{"formula": "monoclinic BiSbTe₃", "sg": "P2/m", "case": "molybdenum on the bismuth site, chemically ordered alloy", "xc": "DD-RSH-CAM", "remark": "this method missed its lab check", "only thermodynamically stable charge state [e]": 0.00}
{"formula": "cubic perovskite SrTiO₃", "case": "germanium on the titanium site", "xc": "DD-RSH-CAM", "remark": "a further charge may be stable", "only thermodynamically stable charge state [e]": 0.00}
{"formula": "cubic BAs", "sg": "F-43m", "case": "Re on B's site", "xc": "DD-RSH-CAM", "only thermodynamically stable charge state [e]": 0.00}
{"formula": "luzonite-type Ga₀.₇₅Al₀.₂₅As", "case": "erbium on the aluminum site, chemically ordered alloy", "xc": "r2SCAN with HSE06 band edges", "only thermodynamically stable charge state [e]": 0.00}
{"formula": "zinc-blende InSb", "sg": "F-43m", "case": "Sc on In's site", "xc": "r2SCAN+rVV10 with HSE06 band edges", "remark": "this method missed its lab check", "only thermodynamically stable charge state [e]": 0.00}
{"formula": "cubic ordered Ga₀.₈₇₅Al₀.₁₂₅As", "sg": "F4̄3m", "case": "indium on the gallium site, ordered alloy, 24g, As×4 at 2.46 Å on average", "xc": "r2SCAN with HSE06 band edges", "only thermodynamically stable charge state [e]": 0.00}
{"formula": "alpha-Bi₂Se₃", "case": "arsenic on the bismuth site", "xc": "HSE06", "remark": "this method missed its lab check", "only thermodynamically stable charge state [e]": 0.00}
{"formula": "cubic ordered Ga₀.₇₅Al₀.₂₅P", "sg": "P4̄3m", "case": "gadolinium on the gallium site, chemically ordered alloy", "xc": "DD-RSH-CAM", "only thermodynamically stable charge state [e]": 0.00}